Calculated properties

We ran HSE06 on r2SCAN geometries on a Zn atom (neighbours O at 1.95, 2.03 and 2.09 Å; H at 1.53 Å; nearest metal Zn at 2.96 Å; 1.53 Å from the defect) at an O vacancy holding one H (charge -1; as H on metal; the missing O was bonded to 2 In and 1 Zn; nearest metals In at 1.6 Å, In at 1.8 Å, Zn at 2.2 Å, Zn at 2.6 Å and In at 3.4 Å) in low-density a-InGaZnO$_{4}$ (ρ = 5.24 g/cm³) (remark: such values missed their lab check; a learned potential made the glass; metals trap two of the electrons, and in HSE06 such forms are almost never as stable as charge +1) and found that its ⁶⁷Zn quadrupole coupling constant (C_Q) is -34.5 MHz and its quadrupolar asymmetry is 0.59.
We ran HSE06 on r2SCAN geometries on a Zn atom (bonded to 4 O at 1.96 to 2.05 Å) (the lower in coupling of 2 such) in amorphous 1:1:4 indium-gallium-zinc oxide (no defects, quench #4) (remark: such values missed their lab check; a learned potential made the glass) and found that its ⁶⁷Zn quadrupole coupling constant (C_Q) is 18.0 MHz.
We ran r2SCAN meta-GGA on a Zn atom (bonded to 4 O; to 5 O without the defect; 3.65 Å from the defect) at an O vacancy (charge 0; the missing O was bonded to 2 Ga and 1 Zn; nearest metals Ga at 1.5 Å, Ga at 1.8 Å, Zn at 2.7 Å, Ga at 3.4 Å and Zn at 3.5 Å) in amorphous 1:3:2 indium-gallium-zinc oxide (remark: such values missed their lab check; a learned potential made the glass) and found that its ⁶⁷Zn quadrupole coupling constant (C_Q) is 13.9 MHz and its quadrupolar asymmetry is 0.18.
When a Zn atom (neighbours O at 1.97, 1.99, 2.00 and 2.05 Å; nearest metal Zn at 2.96 Å; 3.71 Å from the defect) at an O vacancy (charge +2; the missing O was bonded to 3 In and 1 Zn; nearest metals Zn at 1.7 Å, In at 2.6 Å, In at 2.7 Å, In at 2.8 Å and Zn at 3.2 Å) in amorphous In-Zn-O with In:Zn = 1:3 is calculated with HSE06 on r2SCAN geometries (remark: such values missed their lab check; a learned potential made the glass; includes a lasting rearrangement of the glass), the ⁶⁷Zn quadrupole coupling constant (C_Q) is -18.9 MHz and the quadrupolar asymmetry is 0.72.
We ran HSE06 on r2SCAN geometries on a Zn atom (bonded to 4 O; 3.28 Å from the defect) at an O vacancy holding one H (charge -1; as H on metal; the missing O was bonded to 1 In and 2 Zn; nearest metals Zn at 1.9 Å, Zn at 2.3 Å, Zn at 2.9 Å, In at 2.9 Å and Zn at 3.3 Å) in amorphous In-Ga-Zn oxide (In:Ga:Zn = 1:1:2) (remark: such values missed their lab check; a learned potential made the glass; it may ionize in a larger cell; metals trap two of the electrons, and in HSE06 such forms are almost never as stable as charge +1; includes a lasting rearrangement of the glass) and found that its ⁶⁷Zn quadrupole coupling constant (C_Q) is 16.4 MHz.
We ran HSE06 on r2SCAN geometries on a Zn atom (bonded to 5 O at 1.96 to 2.47 Å) in amorphous 4:2:3 indium-gallium-zinc oxide (no defects, quench #6) (remark: such values missed their lab check; a learned potential made the glass) and found that its ⁶⁷Zn quadrupole coupling constant (C_Q) is 13.1 MHz.
We ran LAK on r2SCAN geometries on a Zn atom (bonded to 3 O; to 4 O without the defect; 1.95 Å from the defect) at an O vacancy (charge 0; the missing O was bonded to 4 Zn; nearest metals Zn at 1.5 Å, Zn at 1.8 Å, Zn at 2.0 Å, Zn at 2.4 Å and Zn at 3.2 Å) in amorphous In-Zn-O with In:Zn = 1:5 (remark: such values missed their lab check; a learned potential made the glass; the sign means little, as η is near 1) and found that its ⁶⁷Zn quadrupole coupling constant (C_Q) is -17.1 MHz.
We ran HSE06 on r2SCAN geometries on a Zn atom (neighbours O at 1.95, 2.00 and 2.01 Å; H at 1.65 Å; nearest metal Zn at 3.02 Å; 1.65 Å from the defect) at an O vacancy holding one H (charge -1; as H on metal; the missing O was bonded to 1 In, 1 Ga and 2 Zn; nearest metals In at 1.8 Å, Zn at 2.0 Å, Zn at 2.3 Å, Ga at 2.7 Å and Ga at 3.5 Å) in amorphous In-Ga-Zn oxide (In:Ga:Zn = 2:1:1) (remark: such values missed their lab check; a learned potential made the glass; it may ionize in a larger cell; metals trap two of the electrons, and in HSE06 such forms are almost never as stable as charge +1) and found that its ⁶⁷Zn quadrupole coupling constant (C_Q) is 20.0 MHz and its quadrupolar asymmetry is 0.69.
We ran r2SCAN meta-GGA on a Zn atom (bonded to 4 O at 1.92 to 2.12 Å) in amorphous 2:2:1 indium-gallium-zinc oxide (no defects, quench #3) (remark: such values missed their lab check; a learned potential made the glass; the sign means little, as η is near 1) and found that its ⁶⁷Zn quadrupole coupling constant (C_Q) is 23.6 MHz and its quadrupolar asymmetry is 0.90.
We ran r2SCAN with semicore states on a Zn atom (bonded to 4 O at 1.91 to 2.06 Å) in amorphous Ga-Zn-O with Ga:Zn = 5:1 (no defects, quench #2) (remark: such values missed their lab check; a learned potential made the glass) and found that its ⁶⁷Zn quadrupole coupling constant (C_Q) is -25.1 MHz.
We ran LAK on r2SCAN geometries on a Zn atom (bonded to 4 O; 3.85 Å from the defect) at an O vacancy (charge +2; the missing O was bonded to 3 In and 1 Zn; nearest metals In at 2.1 Å, Zn at 2.1 Å, In at 2.3 Å, In at 2.7 Å and In at 3.3 Å) in amorphous 2:1:2 indium-gallium-zinc oxide (remark: such values missed their lab check; a learned potential made the glass) and found that its ⁶⁷Zn quadrupole coupling constant (C_Q) is 18.8 MHz.
We ran r2SCAN meta-GGA on a Zn atom (bonded to 4 O; 3.52 Å from the defect) at interstitial H (charge -1; as H on metal; nearest metals Ga at 1.6 Å, Ga at 2.0 Å, Zn at 2.6 Å, Zn at 3.1 Å and In at 3.3 Å) in amorphous 2:1:3 indium-gallium-zinc oxide (remark: such values missed their lab check; a learned potential made the glass; usually not the lowest form at this charge) and found that its ⁶⁷Zn quadrupole coupling constant (C_Q) is -22.9 MHz and its quadrupolar asymmetry is 0.73.
When a Zn atom (bonded to 4 O at 1.93 to 2.01 Å) in amorphous In-Ga-Zn oxide (In:Ga:Zn = 1:2:1) (defect-free, quenched sample 1) is calculated with r2SCAN meta-GGA (remark: such values missed their lab check; a learned potential made the glass), the ⁶⁷Zn quadrupole coupling constant (C_Q) is -15.0 MHz and the quadrupolar asymmetry is 0.40.
We ran r2SCAN meta-GGA on a Zn atom (neighbours O at 1.94, 2.01 and 2.05 Å; H at 1.64 Å; nearest metal In at 3.10 Å; 1.64 Å from the defect) at an O vacancy holding one H (charge -1; as H on metal; the missing O was bonded to 2 In and 2 Zn; nearest metals Ga at 1.6 Å, In at 1.6 Å, Zn at 2.1 Å, Ga at 3.2 Å and Zn at 3.4 Å) in amorphous 3:1:1 indium-gallium-zinc oxide (remark: such values missed their lab check; a learned potential made the glass; it may ionize in a larger cell; metals trap two of the electrons, and in HSE06 such forms are almost never as stable as charge +1; the sign means little, as η is near 1) and found that its ⁶⁷Zn quadrupole coupling constant (C_Q) is 18.7 MHz and its quadrupolar asymmetry is 0.93.
We ran r2SCAN meta-GGA on a Zn atom (bonded to 4 O; 3.83 Å from the defect) at an O vacancy holding two H (charge 0; as two H on metals; the missing O was bonded to 1 In, 1 Ga and 2 Zn; nearest metals Zn at 1.9 Å, Ga at 1.9 Å, Zn at 2.2 Å, In at 2.8 Å and Ga at 3.4 Å) in amorphous 3:1:2 indium-gallium-zinc oxide (remark: such values missed their lab check; a learned potential made the glass) and found that its ⁶⁷Zn quadrupole coupling constant (C_Q) is 25.9 MHz and its quadrupolar asymmetry is 0.75.
We ran LAK on r2SCAN geometries on a Zn atom (bonded to 5 O; to 4 O without the defect; 3.31 Å from the defect) at an O vacancy (charge +2; the missing O was bonded to 1 In and 3 Zn; nearest metals Zn at 2.0 Å, Zn at 2.2 Å, In at 2.4 Å, Zn at 2.7 Å and Zn at 3.3 Å) in amorphous In-Zn-O with In:Zn = 1:2 (remark: such values missed their lab check; a learned potential made the glass; includes a lasting rearrangement of the glass) and found that its ⁶⁷Zn quadrupole coupling constant (C_Q) is 20.2 MHz.
We ran r2SCAN with semicore states on a Zn atom (bonded to 4 O at 1.91 to 2.12 Å) in amorphous In-Ga-Zn oxide (In:Ga:Zn = 3:2:1) (defect-free, quenched sample 1) (remark: such values missed their lab check; a learned potential made the glass) and found that its ⁶⁷Zn quadrupole coupling constant (C_Q) is 17.5 MHz.
We ran r2SCAN with semicore states on a Zn atom (bonded to 5 O at 1.98 to 2.43 Å) in amorphous In-Ga-Zn oxide (In:Ga:Zn = 5:1:6) (defect-free, quenched sample 2) (remark: such values missed their lab check; a learned potential made the glass) and found that its ⁶⁷Zn quadrupole coupling constant (C_Q) is -16.7 MHz.
When a Zn atom (bonded to 4 O; 3.97 Å from the defect) at interstitial H (charge -1; as H on metal; nearest metals Zn at 1.6 Å, In at 1.8 Å, In at 3.0 Å, Ga at 3.2 Å and In at 3.2 Å) in amorphous 4:1:1 indium-gallium-zinc oxide is calculated with LAK on r2SCAN geometries (remark: such values missed their lab check; a learned potential made the glass; usually not the lowest form at this charge), the ⁶⁷Zn quadrupole coupling constant (C_Q) is -16.1 MHz.
We ran r2SCAN with semicore states on a Zn atom (bonded to 4 O at 1.93 to 2.12 Å) in amorphous Ga-Zn-O with Ga:Zn = 1:2 (no defects, quench #1) (remark: such values missed their lab check; a learned potential made the glass) and found that its ⁶⁷Zn quadrupole coupling constant (C_Q) is 20.1 MHz.
When a Zn atom (bonded to 4 O; 3.43 Å from the defect) at interstitial H (charge -1; as H on metal; nearest metals Zn at 1.7 Å, Zn at 2.0 Å, Zn at 2.2 Å, Zn at 3.0 Å and Ga at 3.2 Å) in amorphous Ga-Zn-O with Ga:Zn = 1:5 is calculated with r2SCAN meta-GGA (remark: such values missed their lab check; a learned potential made the glass; usually not the lowest form at this charge), the ⁶⁷Zn quadrupole coupling constant (C_Q) is 20.0 MHz and the quadrupolar asymmetry is 0.39.